DFT results

crystal	symmetry	functional	volume [Å³ per atom]
MnTi3Se6S2	C2/m	r2SCAN+rVV10	21